Sc4Zn2InGa (R-3m); r2SCAN; mean interband ε2 from 800 to 2500 nm: 21
Cu₃Ti₂Ta₂O₁₂ (C2/m); r²SCAN+U; nearest neighbours (Cu–O): 1.96 Å; nearest neighbours (Ti–O): 1.97 Å; nearest neighbours (Ta–O): 1.98 Å